Simulation summary

With G0W0 from r2SCAN (with r2SCAN's spin-orbit coupling added), we obtain for RbAgHfTe<sub>3</sub> [P2<sub>1</sub>/m, #11] a minimum vertical band gap from one-shot GW with spin-orbit coupling of 0.95 eV and a computed G0W0+SOC direct–fundamental gap difference of 0.04 eV.

With G0W0 from r2SCAN (with r2SCAN's spin-orbit coupling added), we obtain for Ca<sub>9</sub>Sn<sub>3</sub>O<sub>2</sub> [P-3m1, #164] a minimum vertical band gap from one-shot GW with spin-orbit coupling of 0.78 eV and a computed G0W0+SOC direct–fundamental gap difference of 0.07 eV.

Calculations on Li<sub>2</sub>CdTiO<sub>4</sub> [I-4m2, #119] with G0W0 from r2SCAN (with r2SCAN's spin-orbit coupling added) yield a minimum vertical band gap from one-shot GW with spin-orbit coupling of 4.03 eV and a computed G0W0+SOC direct–fundamental gap difference of 0.57 eV.

With G0W0 from r2SCAN (with r2SCAN's spin-orbit coupling added), we obtain for Sb<sub>2</sub>TeSe<sub>2</sub> [R-3m, #166] a minimum vertical band gap from one-shot GW with spin-orbit coupling of 0.51 eV and a computed G0W0+SOC direct–fundamental gap difference of 0.00 eV.